the reaction CH3CC* + O* → CH2CC* + OH* on Mo(110) by harmonic transition-state theory on optB88-vdW//rev-vdW-DF2 (remark: the same calculation in rev-vdW-DF2 missed its lab check on barriers) => log10 of the site-normalized forward rate constant in s⁻¹ at unit coverages, 200 °C -5.2, log10 of the site-normalized forward rate constant in s⁻¹ at unit coverages, 300 °C -2.1, log10 of the site-normalized forward rate constant in s⁻¹ at unit coverages, 400 °C 0.1, 300 °C reverse rate constant per site at unit coverages, log10(k/s⁻¹) 9.2
Ti in the Σ = 5 (210) symmetric tilt boundary of fcc Rh, tilt axis [001], 1.24 solute atoms/nm² by DFT (PBEsol) (remark: the same calculation in r2SCAN missed its lab check) => ΔE_seg of the lowest-energy segregation site vs. the most stable bulk Rh site (negative = favourable) -0.08 eV
amorphous Al2O3 surface with OH at an areal density of 7.2 nm⁻², C atom (in CH2O; bonded to 2 H and O, and to O of the surface) of reacted HCHO (turned into CH3O2 (with OH from the slab, on Al)), adsorbed at an areal density of 0.90/nm² by r2SCAN ΔSCF on r2SCAN+rVV10 geometries (remark: one small patch, and a learned potential made the glass; the surface is metastable, as it has a lower form; other products may be lower) => C 1s core-level binding energy (CLBE, from the surface's pre-adsorption vacuum level, aligned to one measured peak) 292.68 eV
first intermediate in the aqueous cleavage of the B-N bond of B(OH)2-NHSiH3 (a cluster model of SiBN) by water (helped by H3PO4), 3 further explicit waters, etchant at 1 mol/L, associative path; at this point: adduct by B3LYP-D4/C-PCM => boron–nitrogen separation along the bond to the leaving group 1.618 angstrom
interstitial fluorine in amorphous indium gallium oxide (In:Ga = 3:1), site of a twofold-coordinated fluoride anion at charge -1, F–Ga and F–In distances of 1.95 and 2.33 Å respectively, Fermi energy at the conduction band edge, with respect to ½F2 by HSE06 (relaxed in HSE06) (remark: a learned potential made the glass; not checked against measurements; one site in one model) => formation energy at charge -1 -2.51 eV
aqueous Si–N cleavage in a silicon nitride cluster model (ring Si(NH2)2NH(SiH2NH), site Si(NH2)2-NH, etching species OH⁻), plus 3 explicit H2O, etchant conc. 1 M, proceeding associatively by PBE0-D3(BJ)/SMD//B3LYP-D4 (remark: this method missed its lab check; the change with temperature is unreliable; ωB97M-V's Si-N barriers are far below those from measured etch rates) => log10(k_Eyring/s⁻¹) per bond at 80 °C with 1 mol/L etchant 2.8
monoclinic indium gallium zinc oxide InGaZnO4 (P2/m, no. 10), N–vacancy complex (N(O)–V(O)), ordered cation sublattice, most stable configuration taken separately for each charge state by HSE06 hybrid DFT (remark: not checked against measurements) => ΔEf (q = -1, EF = E_VBM) at a hydrostatic volume change ΔV/V0 = -1.5% -64 meV, ΔEf (q = -1, EF = E_VBM) at a hydrostatic volume change ΔV/V0 = +1.5% 50 meV, change in defect formation energy at -2% biaxial strain in the (001) plane for charge state -1, with the Fermi level at the VBM -108 meV, change in defect formation energy at -1% strain under uniaxial stress along [100], charge state -1, Fermi level at the VBM -25 meV, change in defect formation energy at +1% strain under uniaxial stress along [100], charge state -1, Fermi level at the VBM 23 meV
the aqueous oxidation of the Si-H bond of Si(GeH3)(SiH3)(OH)-H (a cluster model of SiGe) by H2O2, 3 further explicit waters, etchant at 1 mol/L, multistep oxidation by LC-ωPBE-D3(BJ)/SMD//B3LYP-D4 (remark: this method missed its lab check; the change with temperature is unreliable) => log10(k_Eyring/s⁻¹) per bond at 80 °C with 1 mol/L etchant -10.4
Ca5Pt3 (I4/mcm), r2SCAN structure by r2SCAN + SOC + Boltzmann transport with a constant mean free path (remark: the same calculation in r2SCAN missed its lab check) => apparent carrier density 1/(e·abs(⟨RH⟩)) at 295 K 2.58 ×10²² cm⁻³, μH(295 K) per nm of mean free path 0.652 cm² V⁻¹ s⁻¹
amorphous HfO2 with 6.7 OH per nm², inhibitor layer of imidazole (bound by imidazole + OH* → C3H3N2* + H2O), 1.19 nm² cell by r2SCAN+rVV10 (remark: this method missed its lab check on layers' densities and losses; one patch of a glass that a learned potential made) => mean reaction energy of the molecules added between 0 and 0.8 per nm² 0.03 eV, mean reaction energy of the molecules added between 0.8 and 1.7 per nm² 0.47 eV, mean reaction energy of the molecules added between 1.7 and 2.5 per nm² -0.01 eV
pristine Ru(0001), reaction Ru(tmm)(CO)3 → Ru(tmm)(CO)2* + CO* (Ru(tmm)(CO)3 = tricarbonyl(trimethylenemethane)ruthenium) at a full inhibitor layer of 3-hexyne (bound by hexyne → C6H9* + ½ H2; 3.2 per nm²), less one molecule per cell,, 1.57 nm² surface unit cell by r2SCAN+rVV10 (remark: the inhibitors move aside, over an unknown barrier) => Bader charge of the reacting C atom at the transition state 0.72 e
Ti(NH)F2 adsorbed on TiN(100) exposing both N and Ti atoms by rev-vdW-DF2 => intramolecular N–H bond length of the adsorbed species 1.02 angstrom
reaction Ni(EtCp)2* → Ni(EtCp)* + (EtCp)* on Ni-terminated δ-Ni2Si(100) (axes b < a < c) by RPBE//rev-vdW-DF2 (remark: the path may rise further; only an estimate, as no saddle converged) => forward barrier Ea,fwd, referenced to the adsorbed reactant 1.31 eV, ETS relative to the gas-phase reactant 0.97 eV
a-SiO2 with 4.1 surface OH sites per nm², band of the Hf-N stretch of N bonded to two C and Hf (mixed with the skeletal bend at N bonded to two C and Hf; the lower in wavenumber of 2 such; 2 modes per cell) at the reacting site before the step O-H* + O-Hf(NEtMe)3* → (O)2Hf(NEtMe)2* + HNEtMe (earlier: Hf(NEtMe)4 binds at O-H and loses NEtMe as HNEtMe), 1.5 nm² supercell by rev-vdW-DF2 (remark: not checked against measurements; one small patch, and a learned potential made the glass) => IR intensity per cell with the field normal to the surface 2.6 km/mol
A15 V3As, r2SCAN-optimized geometry by r2SCAN meta-GGA => mean Fermi velocity vF 2.67 ×10⁵ m/s
pristine RuAl (110) facet, Mo atom (bonded to 5 Cl, and to Al of the surface) of intact adsorbed MoCl5, adsorbed at an areal density of 1.00/nm² by r2SCAN ΔSCF on r2SCAN+rVV10 geometries (remark: not checked against measurements; at best metastable, as a reacted form is lower; about the mean of a spin-split line; may include a change of magnetic state; less sure for a transition metal in a compound) => Mo 3d5/2 core-level shift vs. Mo bonded to 6 C in gaseous molybdenum hexacarbonyl (adsorbate-free surface work function added) -1.58 eV, final-state (screening) part of the Mo 3d5/2 shift (relative to Mo bonded to 6 C in gaseous hexacarbonylmolybdenum, after adding the adsorbate-free surface's work function) -3.12 eV
P42/nmc-phase Hf0.5Zr0.5O2 with 6.25% Y and 3.12% Ge cation substitution, compensated by vacancies on 1.56% of the O sites, 0 GPa, Zr15Hf14Y2GeO63 quasirandom supercell, single configuration by r2SCAN meta-GGA (remark: not checked against measurements) => tr(ε∞)/3 4.81
AlN(0001) with three NH2 and one NH3 per four surface Al atoms, reaction N-H* + SiMe3(NMe2) → N-SiMe3* + HNMe2 (SiMe3(NMe2) = (dimethylamino)trimethylsilane), 1.00 nm² surface unit cell, gas-phase pressure of 10 Pa by transition-state theory on rev-vdW-DF2//r2SCAN+rVV10 (remark: this method missed its lab check on sticking probabilities; a lower path may exist; the polar slab has an unscreened field) => Arrhenius activation energy of the surface reaction starting from the adsorbed state at 250 °C 2.66 eV, log10 of the rate constant from the adsorbed state in s⁻¹ at 250 °C -15.7, log10 of the rate constant of the reverse reaction in s⁻¹ at 250 °C -7.6, log10 of the reactive uptake coefficient at 250 °C -28.8
unsupported MgO(210) film (NaCl structure, Fm-3m, 16 cation layers), without adsorbed species by r2SCAN+rVV10 (remark: not checked against measurements) => surface energy per unit area (mean of both faces) 2.06 J/m2, energy relative to the bulk rock salt (Fm-3m) phase 315.0 meV per cation, abs(E_vac(top face) − E_vac(bottom face)) 0.00 eV
zinc-blende ZnSe (F-43m), Ni on Zn's site, net spin 2 μB at charge 0 and 1 μB at charge -1 by r2SCAN meta-GGA (remark: from an extrapolated curve; such barriers missed their lab check, and real ones can be far lower) => ΔEb for hole capture, q = -1 (classical, from potential energy curves along the configuration coordinate) 2.29 eV
β-Si3N4 (P63/m), Os on Si's site, net spin 0 μB at charge -2 and 1 μB at charge -3 by DD-r2SCAN (remark: one charge is never the lowest (negative U); the spin is unsure; from an extrapolated curve; such barriers missed their lab check, and real ones can be far lower) => classical electron capture barrier at charge -2 from the configuration coordinate diagram 0.96 eV
heavily gallium-doped 4H-SiC (P6_3mc) with 0.781% silicon-site substitution (3.8×10²⁰ cm⁻³), neutral impurity under periodic boundary conditions, hexagonal-layer site surrounded by 4 C, site-symmetry group 3m, cell held at the undoped r2SCAN lattice, without spin-orbit coupling by r2SCAN meta-GGA (remark: the same calculation in HSE06 missed its lab check; another form is close in energy, and other methods may prefer it) => calculated Eg(charged) − Eg(neutral) for the undoped host with as many holes in jellium 0.010 eV, hole effective mass from the plasma frequency (undoped host in jellium, same p) 1.19 m_0, unscreened plasma energy of the undoped host at the same hole concentration with a jellium background 0.662 eV
amorphous Ga-Zn oxide (Ga:Zn = 1:5), O atom (bonded to 2 Ga and 2 Zn; 3.99 Å from the defect) at interstitial H (charge -1; as a hydroxyl; nearest metals Ga at 2.4 Å, Zn at 2.5 Å, Zn at 2.5 Å, Zn at 2.6 Å and Zn at 3.0 Å) by r2SCAN meta-GGA (remark: not checked against measurements; a learned potential made the glass; it may ionize in a larger cell; metals trap two of the electrons, and in HSE06 such forms are almost never as stable as charge +1; includes a lasting rearrangement of the glass; without the cell's charged background, about 0.2 eV higher per unit of positive charge; with the core hole its sign may differ) => initial-state O 1s binding energy relative to the average for oxygen in the defect-free film 0.48 eV, change in the atom's initial-state O 1s binding energy on introducing the defect -0.24 eV
pristine W(110), reaction Mo(cht)(CO)3 → C10H7MoO3* + H* (by C-H scission; Mo(cht)(CO)3 = tricarbonyl(cycloheptatriene)molybdenum) at a full inhibitor layer of 3-hexyne (bound by hexyne → C6H9* + ½ H2; 3.4 per nm²), less one molecule per cell,, 1.48 nm² surface unit cell, gas-phase pressure of 10 Pa by transition-state theory on optB88-vdW//r2SCAN+rVV10 (remark: not checked against measurements; from a constrained structure, not a true saddle; other bonds change too; the top may be a constrained point on the way into the layer; with estimated vibrations) => log10 of the rate constant from the adsorbed state in s⁻¹ at 250 °C -2.7